DFT results

PBEsol+D3(BJ) predicts that a neutral Mg vacancy in Cd2MgS3 (P3m1) (24-atom cell, from the pure elements) (remark: doubtful: it includes the strain energy of another functional's geometry) has a formation enthalpy of 5.99 eV.
DFT-PBEsol gives a neutral vacant Cl site (VCl) in Cl2Pb (Fm-3m) (Cl-rich case, periodic cell with 24 atoms) a formation enthalpy of 3.26 eV.
SevenNet-0 (machine-learned potential) predicts that a neutral vacant Zn site (VZn) in OZn (R3m) (32-atom supercell at +1% equibiaxial strain parallel to (111), O-rich growth conditions) has a formation enthalpy of 2.51 eV.
DFT-PBE predicts that a neutral Al vacancy (next to 4 Ag and 8 Al) in AgAl3 (C2/m) (36-atom cell, Ag-rich) (remark: doubtful) has a formation enthalpy of 0.42 eV.
DFT (LDA) predicts that a neutral vacant Bi site (VBi) (site 1 of 3) in BiSbTe3 (P1) (30-atom supercell, referenced to the pure elements) (remark: doubtful: it includes the strain energy of another functional's geometry) has a formation enthalpy of 2.09 eV.
rev-vdW-DF2 predicts that a neutral vacant S site (VS) (site 2 of 3) in Ga4S3Se (P3m1) ((0001) biaxial strain ε = -0.8%, 32-atom cell, relative to the pure elements) has a formation enthalpy of 3.04 eV.
DFT-PBEsol gives neutral Mg on the Pb site (MgPb) in As2Mg4P2Pb (P4/mmm) (36-atom supercell, referenced to the pure elements) a formation enthalpy of -0.40 eV.
SCAN predicts that a neutral H interstitial (H_{i}) in Br3Ru (P6_3/mcm) (Ru-rich case, periodic cell with 24 atoms) (remark: doubtful: it includes the strain energy of another functional's geometry) has a formation enthalpy of 0.46 eV.
optB88-vdW predicts that a neutral C interstitial (C_{i}) in MoSi6VW (Fmm2) (27-atom supercell, referenced to the pure elements) (remark: doubtful: it includes the strain energy of another functional's geometry) has a formation enthalpy of 3.35 eV.
DFT-r2SCAN predicts that a neutral O interstitial (O_{i}) in Al3GaN4 (R-3m) (32-atom supercell, referenced to the pure elements) (remark: doubtful: it includes the strain energy of another functional's geometry) has a formation enthalpy of 1.42 eV.
PBE+D3(BJ) predicts that a neutral Sn interstitial in Ca6SnGeO2 (Fm-3m) (30-atom cell, from the pure elements) (remark: doubtful: it includes the strain energy of another functional's geometry) has a formation enthalpy of 2.67 eV.
PBE+D3(BJ) gives neutral Te on the Sb site (TeSb) (site 1 of 4) in Sb2SeTe2 (P1) (30-atom supercell, referenced to the pure elements) a formation enthalpy of 0.95 eV.
PET-OMat-S (machine-learned potential) gives a neutral vacant N site (VN) (site 5 of 5) in C2HfN5Zr6 (P1) (28-atom supercell, referenced to the pure elements) a formation enthalpy of 3.38 eV.
DFT-r2SCAN predicts that a neutral vacant Y site (VY) in Ge2Ni2Y (I4/mmm) (25-atom supercell, referenced to the pure elements) (remark: doubtful: it includes the strain energy of another functional's geometry) has a formation enthalpy of 4.57 eV.
PET-OMat-S (machine-learned potential) gives a neutral Co-on-Nb antisite in C15 NbCo2 (Fd-3m) (24-atom cell, Nb-rich) a formation enthalpy of 0.83 eV.
DFT-r2SCAN gives a neutral vacant Se site (VSe) (site 1 of 4) in SSeSn (P3m1) (36-atom supercell, referenced to the pure elements) (remark: doubtful: it includes the strain energy of another functional's geometry) a formation enthalpy of 1.44 eV.
DFT (LDA) gives neutral Se on the Mo site (SeMo) in MoS2Se2Ti (P3m1) (24-atom supercell, referenced to the pure elements) (remark: doubtful: it includes the strain energy of another functional's geometry) a formation enthalpy of 4.49 eV.
DFT-PBEsol predicts that a neutral B interstitial (B_{i}) in AsBi (R3m) (As-rich case, periodic cell with 32 atoms) has a formation enthalpy of 2.68 eV.
DFT-PBEsol gives a neutral K vacancy (site 2 of 2) in K3TaNb2O9 (Amm2) (30-atom cell, from the pure elements) a formation enthalpy of 4.50 eV.
DFT-PBEsol gives a neutral Li interstitial (Li_{i}) in Si (32-atom supercell, referenced to the pure elements) a formation enthalpy of 0.11 eV.
DFT-PBE predicts that neutral Ta on the Ru site (TaRu) (site 1 of 2) in Ru2ScSi2Ta (Pmn2_1) (24-atom supercell, referenced to the pure elements) has a formation enthalpy of 1.61 eV.
DFT-PBEsol gives a neutral vacant W site (VW) (6-fold site) in As3W2 (C2/m) (As-rich case, periodic cell with 30 atoms) a formation enthalpy of 1.47 eV.
SCAN gives a neutral vacant N site (VN) in NZr (P6_3/mmc) (N-rich case, periodic cell with 36 atoms) (remark: doubtful: it includes the strain energy of another functional's geometry) a formation enthalpy of 3.77 eV.
SevenNet-0 (machine-learned potential) gives a neutral vacant Nb site (VNb) in Al6NbW (P4/mmm) (32-atom supercell, referenced to the pure elements) a formation enthalpy of 1.81 eV.